Computed values

ilmenite-type LiNbO3 / vdW-DF3-opt1 / E − E(P4mm) -67.06 meV atom⁻¹